Relaxed structures from a DFT study of vanadium (V, which isn't a vacancy) on Mg's site in MgO (Fm-3m)

They can include metastable forms, forms that only their symmetry keeps from distorting, and reference structures, such as a clean host or a free molecule. Many lattices were held, and may come from another functional. Learned potentials proposed many of the starting structures, and made any amorphous part.

A supercell with the defect (79 Mg, 80 O and 1 V atoms, charge +1, net moment 2 μB), relaxed in HSE06:
160
Lattice="4.2038 8.4076 -8.4076 8.4076 8.4076 4.2038 8.4076 -8.4076 4.2038" pbc="T T T"
Mg 4.204 6.295 -6.28
O 6.3 6.311 -6.312
Mg 8.41 6.304 -6.303
Mg 6.316 8.408 -6.28
Mg 8.411 10.511 -6.302
O 8.415 2.091 -4.204
Mg 10.486 2.126 -4.204
O 2.102 4.204 -4.204
Mg 4.203 4.201 -4.2
O 6.305 4.203 -4.205
Mg 8.404 4.207 -4.205
O 10.52 4.195 -4.205
O 4.204 6.309 -4.204
Mg 6.308 6.303 -4.198
O 8.408 6.305 -4.207
Mg 10.509 6.309 -4.204
O 6.301 8.408 -4.205
Mg 8.41 8.408 -4.202
O 10.508 8.408 -4.207
O 8.407 10.51 -4.207
Mg 10.509 10.506 -4.204
O 10.519 12.62 -4.205
Mg 6.306 0 -2.102
O 8.417 0 -2.112
Mg 10.5 0 -2.077
O 12.612 0 -2.12
O 2.096 2.096 -2.095
Mg 4.206 2.103 -2.105
O 6.306 2.099 -2.102
Mg 8.406 2.103 -2.099
O 10.515 2.096 -2.108
Mg 12.611 2.112 -2.076
O 14.708 2.097 -2.108
O 4.202 4.201 -2.099
Mg 6.306 4.203 -2.102
O 8.41 4.201 -2.105
Mg 10.508 4.206 -2.099
O 12.611 4.195 -2.111
Mg 14.715 4.207 -2.098
O 6.306 6.305 -2.102
Mg 8.408 6.304 -2.105
O 10.51 6.304 -2.104
Mg 12.611 6.309 -2.102
O 14.713 6.305 -2.101
Mg 6.306 8.408 -2.102
O 8.407 8.408 -2.106
Mg 10.51 8.408 -2.106
O 12.61 8.408 -2.102
Mg 14.71 8.408 -2.103
O 16.824 8.408 -2.091
Mg 8.408 10.511 -2.105
O 10.51 10.511 -2.104
Mg 12.611 10.506 -2.102
O 14.713 10.51 -2.101
Mg 10.508 12.609 -2.099
O 12.611 12.62 -2.111
Mg 14.714 12.609 -2.098
Mg 6.309 -2.102 0
O 8.41 -2.102 0
Mg 10.508 -2.104 0.006
V 0 0 0
O 2.022 0 0
Mg 4.229 0 0
O 6.31 0 -0.002
Mg 8.408 0 0.004
O 10.515 0 0
Mg 12.612 0 0.022
Mg 2.125 2.126 0
O 4.196 2.091 0
Mg 6.31 2.102 0
O 8.41 2.102 0
Mg 10.508 2.104 0.006
O 12.611 2.099 0
Mg 14.715 2.105 0.005
Mg 4.207 4.207 0.001
O 6.306 4.203 0.001
Mg 8.408 4.201 -0.003
O 10.509 4.204 0
Mg 12.611 4.206 0.003
O 14.713 4.205 -0.001
Mg 16.812 4.201 -0.001
Mg 6.304 6.303 -0.005
O 8.408 6.309 0
Mg 10.511 6.303 -0.006
O 12.609 6.306 0
Mg 14.71 6.305 0
O 16.823 6.316 0
Mg 18.894 6.282 0
Mg 8.407 8.408 -0.022
O 10.504 8.408 0
Mg 12.612 8.408 -0.004
O 14.709 8.408 0.002
Mg 16.791 8.408 0
O 18.997 8.408 0
Mg 10.511 10.512 -0.005
O 12.609 10.51 0
Mg 14.71 10.51 0
O 4.204 -4.204 2.102
Mg 6.305 -4.201 2.098
O 8.408 -4.213 2.111
Mg 10.511 -4.202 2.099
O 6.306 -2.102 2.101
Mg 8.408 -2.099 2.102
O 10.509 -2.104 2.104
Mg 12.611 -2.103 2.105
O 4.195 0 2.091
Mg 6.309 0 2.103
O 8.409 0 2.102
Mg 10.509 0 2.106
O 12.612 0 2.106
O 6.306 2.102 2.101
Mg 8.408 2.099 2.102
O 10.509 2.104 2.104
Mg 12.611 2.103 2.105
O 14.713 2.102 2.102
O 4.204 4.204 2.102
Mg 6.304 4.201 2.098
O 8.408 4.213 2.111
Mg 10.511 4.202 2.099
O 12.61 4.206 2.105
Mg 14.713 4.205 2.102
O 16.817 4.206 2.099
O 6.311 6.311 2.108
Mg 8.408 6.295 2.076
O 10.504 6.312 2.109
Mg 12.614 6.305 2.099
O 14.713 6.308 2.102
Mg 16.813 6.305 2.105
O 18.923 6.311 2.095
O 8.408 8.407 2.12
Mg 10.519 8.408 2.077
O 12.602 8.408 2.112
O 8.408 -6.385 4.204
Mg 8.408 -4.179 4.204
O 10.499 -4.212 4.205
O 8.407 -2.1 4.204
Mg 10.51 -2.098 4.204
O 12.611 -2.103 4.207
Mg 8.408 0 4.204
O 10.511 0 4.207
Mg 12.609 0 4.202
O 14.718 0 4.205
O 8.408 2.1 4.204
Mg 10.51 2.098 4.204
O 12.611 2.103 4.207
Mg 14.711 2.105 4.199
O 16.815 2.098 4.204
Mg 8.407 4.179 4.204
O 10.499 4.212 4.205
Mg 12.614 4.201 4.204
O 14.714 4.205 4.205
Mg 16.816 4.206 4.2
Mg 10.533 6.282 4.204
O 12.604 6.316 4.204
O 8.408 6.385 4.204
Mg 12.608 -2.103 6.302
Mg 14.703 0 6.28
Mg 12.609 2.104 6.303
O 14.719 2.097 6.312
Mg 16.815 2.112 6.28
